First-principles data

| Formula | Symmetry | Functional | Result |
|---|---|---|---|
| Nb2WMn | #123 | r²SCAN | sizes of spin moments (with spin-orbit coupling, Mn) 2.85 μB |
| Ba2PuTaO6 | #12 | r²SCAN | sizes of spin moments (with spin-orbit coupling, Pu) 4.14 μB |
| KTl2NpF8 | #119 | r²SCAN | sizes of spin moments (with spin-orbit coupling, Np) 1.71 μB; net spin moment (with spin-orbit coupling) 1.88 μB per formula unit |
| Li2Cu2TiTe4 | #12 | r²SCAN+rVV10 | sizes of spin moments (with spin-orbit coupling, Ti) 0.36 μB |
| Cs3La2PaSe6 | #12 | r²SCAN+rVV10 | sizes of spin moments (with spin-orbit coupling, Pa) 1.08 μB |
| CrVI4 | #2 | r²SCAN+U+rVV10 | sizes of spin moments (with spin-orbit coupling, Cr) 3.75 μB; sizes of spin moments (with spin-orbit coupling, V) 2.68 μB |
| LiPtI4 | #14 | r²SCAN+rVV10 | sizes of spin moments (with spin-orbit coupling, Pt) 0.39 μB |
| RbNa2NpI6 | #146 | r²SCAN+rVV10 | sizes of spin moments (with spin-orbit coupling, Np) 3.73 μB; net spin moment (with spin-orbit coupling) 3.89 μB per formula unit |